compound & symmetry & case & functional & mean density of states in a window of roughly ±0.4 eV centred on E$_F$ [states/eV per atom] \\
\hline
ordered Hf$_{0.625}$Zr$_{0.375}$C & P3m1 & neutral carbon monovacancy (site 8 of 8), supercell of 48 atoms & DFT-HSE06 & 0.196 \\
BaAg$_2$InSe$_4$ & I$\bar{4}$2m & neutral indium monovacancy, supercell of 32 atoms & DFT-PBEsol & 0.454 \\